Computed values

W3Mo4C5 (space group P-6m2); r²SCAN; ρ<sub>calc</sub> 12.04 g/cm^3; energy relative to competing phases 108 meV atom⁻¹; cohesive energy E<sub>c</sub> 7.09 eV/atom; Fermi-level density of states 0.35 per eV per atom
MgHgCd<sub>2</sub>S<sub>4</sub> (space group I-42m); HSEsol; computed direct gap E<sub>g</sub>^dir 2.12 eV; computed band-gap energy (incl. SOC) 2.11 eV; ρ<sub>calc</sub> 4.98 g/cm^3; energy relative to competing phases 18 meV atom⁻¹